{"formula": "reaction Cu(Me-amd)* + O* → Cu(CH3NC(CH3)NCH2)* + OH* on Cu(111)", "case": "Me-amd: N,N'-dimethylacetamidinate", "xc": "rev-vdW-DF2", "remark": "this method missed its lab check", "activation energy relative to the separately adsorbed reactants [eV]": 0.80}
{"formula": "reaction CH2CCH* + O* → CHCCH* + OH* on the W(110) surface", "xc": "RPBE//rev-vdW-DF2", "activation energy relative to the separately adsorbed reactants [eV]": 1.86}
{"formula": "the reaction IrCl(CO)3* + AlH3* → Ir(CO)3* + AlH3Cl* on Al/Ir-terminated IrAl(110)", "xc": "rev-vdW-DF2", "remark": "this method missed its lab check; a bond is so stretched that an adsorbate may be little more than its pieces; the path may rise further; the barrier may be far too high, as the path may not begin at the reactant's lowest pose; only an estimate, as no saddle converged", "activation energy relative to the separately adsorbed reactants [eV]": 1.07}
{"formula": "reaction CH2CHC(C)O* + O* → CHCHC(C)O* + OH* on the Mo(321) surface", "xc": "RPBE//rev-vdW-DF2", "activation energy relative to the separately adsorbed reactants [eV]": 1.53}
{"formula": "the reaction Ru(EtCp)2* + O* → Ru(EtCp)* + cyclo[C(CH2CH3)(O)CHCHCHCH]* on Ru(0001)", "xc": "r2SCAN+rVV10//rev-vdW-DF2", "remark": "the same calculation in rev-vdW-DF2 missed its lab check; the path may rise further; only an estimate, as no saddle converged", "activation energy relative to the separately adsorbed reactants [eV]": 1.21}
{"formula": "reaction CH3N(CH3)CHCN(CH3)CH3* + O* → CH3N(CH2)CHCN(CH3)CH3* + OH* on the Co(0001) surface", "xc": "optB88-vdW//rev-vdW-DF2", "remark": "the same calculation in rev-vdW-DF2 missed its lab check", "activation energy relative to the separately adsorbed reactants [eV]": 1.38}
{"formula": "the reaction Ni(acac)* + O* → Ni(CH3C(O)CHC(CH2)O)* + OH* on Ni(111)", "case": "acac: acetylacetonate", "xc": "optB88-vdW//rev-vdW-DF2", "remark": "the same calculation in rev-vdW-DF2 missed its lab check; the barrier may be too low, as DFT didn't follow the whole path", "activation energy relative to the separately adsorbed reactants [eV]": 0.88}
{"formula": "CoCl2* + H* -> CoCl* + HCl* step on the Si-terminated CoSi2(111) slab", "xc": "rev-vdW-DF2", "remark": "this method missed its lab check; the saddle is only one stage's, and another may be higher; DFT didn't follow the whole path", "activation energy relative to the separately adsorbed reactants [eV]": 1.07}